Calculated properties

DFT (LDA) gives the (0001) face of BaPb3 [R-3m] (5.7 Å slab) a work function Φ of 2.9 eV.
DFT-PBE predicts that the (110) surface of YAlSi [Cmcm] (11.2 Å film) has a work function Φ of 4.0 eV.
DFT (LDA) predicts that the (010) face of TaNbP2 [Cm] (8.4 Å slab) has a work function Φ of 4.9 eV.
DFT-PBEsol gives the (110) face of B2 RuZr [Pm-3m] (9.1 Å slab) a work function Φ of 4.3 eV.